Simulation summary

We ran r²SCAN on alpha-potassium hydrogen difluoride(100) surface (I4/mcm) (8.2 Å slab) and found that its computed band gap E<sub>g</sub> is 7.75 eV.

When In<sub>3</sub>Al<sub>2</sub>PAs<sub>4</sub> (Cm) is calculated with HSE03, the computed lowest direct bandgap is 1.085 eV.

We ran PET-OMAD-S (machine-learned potential) on Mg<sub>2</sub>SnSiN<sub>4</sub>(100) surface (I-4) (4.7 Å slab) and found that its surface energy σ is 1.56 J m-2.

We ran PBE on Pd<sub>3</sub>Ga (Pm-3m) and found that its V/N is 15.1 Å³/atom.